Simulation summary

| Crystal | Space group | Method | Result |
|---|---|---|---|
| orthorhombic LiNb2O5(OH) | Pmn2_1, #31 | r²SCAN+rVV10 | enthalpy of formation -2.6 eV/atom |
| URu3B2 | P6/mmm | r2SCAN | site magnetic moment (max.) 1.72 Bohr magnetons; Js 0.20 T; magnitude of the spin polarisation P at the Fermi energy 39 %; E(lowest non-FM order) − E(FM) 13 meV per magnetic atom |
| rhombohedral intermetallic Re5Os3Pd4 (0001) | R3m, #160 | r2SCAN | γ_surf 1.4 J m-2 |
| KTaF6 | Fm-3m | HSE06 | average volume per atom 24 Å³/atom |
| cubic intermetallic Ba7Ir4 | I-43m, #217 | r2SCAN | site magnetic moment (max.) 0.10 Bohr magnetons; Js 0.02 T; magnitude of the spin polarisation P at the Fermi energy 30 %; E(lowest non-FM order) − E(FM) 1 meV per magnetic atom |
| orthorhombic calcium cobalt oxide (Ca2CoO4) | Pnma, #62 | HSE06 | computed direct gap Eg^dir 3.34 eV; crystallographic density Dx 3.32 g/cc |
| rhombohedral lithium dysprosium selenide (LiDySe2) | R-3m, #166 | r2SCAN | enthalpy of formation -2.0 eV/atom |
| YBi3O6 | R-3 | DD-r²SCANH with spin-orbit coupling | energy by which the lowest direct gap exceeds the band gap with the DD-r2SCANH functional 0.11 eV |
| monoclinic AsHF6 | Cm, #8 | r²SCAN+D4 | computed Eg 5.8 eV |
| rhombohedral rubidium lanthanum hafnium oxide (RbLaHf2O6) | R32, #155 | r2SCAN | average volume per atom 14 Å³/atom |
| cubic thorium cadmium nitride (Th3CdN) | Pm-3m, #221 | r2SCAN | magnetization M 0.0 μ_B/atom |
| RbCrTi3O8 | P1 | HSE06 | computed Eg 3.4 eV |